Computed values

Compound & Case & Functional & Remark & Isotropic component of the germanium-73 hyperfine tensor [MHz] & ⁷³Ge dipolar hyperfine constant T (A∥ = a$_{iso}$ + 2T) [MHz] \\
\hline
zinc-blende Si$_{0.5}$Ge$_{0.5}$ & tin dopant on a germanium site adjacent to a silicon vacancy defect (SnGe–VSi), an ordered alloy, charge 0, spin 1, about C3v symmetry, nucleus: Ge with 3 Si at 2.40 to 2.45 Å, with the most spin, mean of 3 alike & hybrid DFT (HSE06) & the ground state is unsure; probably depends on the cell's size; the isotropic part lacks core polarization & -52.4 & -6.64 \\